Calculated properties

NaP2SbSe6 (C2) by PBE+D3(BJ) (remark: doubtful) -> electron effective mass 0.72 m₀
gallium indium aluminum nitride Ga<sub>3</sub>InAlN<sub>5</sub> (Cm, #8) by DFT-r2SCAN -> electron effective mass 0.31 m₀